At the DFT (r2SCAN) level, a Hf₆Rh₇Al₁₆(110) slab (Fm-3m) (terminated by half a layer of Al, with 2 Hf beneath and, on the other side, terminated by half a layer of Al, with Hf₂Rh₃Al₈ beneath) shows a surface energy γ̄ (mean of top and bottom surfaces) of 2.04 J/m2 and an average isotropic surface stress (positive = tensile) of 2.2 N/m. At the hybrid DFT (HSE06) level, a CaLaFe₂O₆(010) slab (Pmn2₁) (terminated by 2 O, with Ca beneath, from the bulk band edges) shows an electron affinity (EA) of 5.0 eV. At the hybrid DFT (HSE06) level, interstitial B diffusion in bulk 2H-tungsten diselenide (charge state -1) shows a 2D migration barrier in the (0 0 1) plane of 1.77 eV. At the DFT (r2SCAN) level, a neutral vacancy on the F sublattice in ZnAu₂F₈ (P2₁/c) (site 4e at 0.44 0.7 0.28, F-rich) shows a defect formation energy (no ionic relaxation) of 2.95 eV and a net magnetic moment change Δμ of 1 μB. According to DFT (r2SCAN), a CaMgOS(100) slab (Pca2₁) (Mg-terminated, with O beneath) has a γ_surf of 0.8 J/m2. At the r²SCAN with HSE06 band edges level, N on the O site in bismuth dioxide (C2/c) (site 8f at 0.18 0.44 0.66, in equilibrium with the phases into which the crystal would decompose) (remark: further charges may be stable) shows a defect formation enthalpy with the Fermi energy at midgap of 4.24 eV. At the hybrid DFT (HSE06) level, a MgRu₂O₈(001) slab (P1) (O-terminated, with O and Ru beneath, from the bulk band edges) shows an electron affinity (EA) of 5.8 eV. According to DFT (r2SCAN), a C14 YMg₂(10-10) slab (Y₂Mg-terminated, with 2 Mg beneath) has an isotropic surface stress f (tensile positive) of 0.6 N/m.